Simulation summary

Q: What does HISS give for oxygen vacancy near the interface of (110)-oriented In0.5Ga0.5As with Al2O3 (3.3 Å into the amorphous Al2O3 from interface 2, the lower (110) face of In0.5Ga0.5As against Al2O3, at a site bonded to 3 Al) (remark: one site in one model; shallow levels aren't counted)?
A: The q (E_VBM ≤ E_F ≤ E_CBM, In0.5Ga0.5As) is 0.00 e.